Calculated properties

CoPd2GeSb7 [No. 1]; HSE06 hybrid DFT (remark: doubtful: it includes the strain energy of another functional's geometry); energy of mixing ΔE_mix (reference states: CoPd2Sb8 and CoPd2Ge8, both in space group P-1) 0.837 meV/atom
CoPd2Ge7Sb [No. 1]; PET-OMat-S (machine-learned potential) (remark: doubtful: the cell and its end members may not have kept one structure); energy of mixing ΔE_mix (reference states: CoPd2Sb8 and CoPd2Ge8, both in space group P-1) 8.907 meV/atom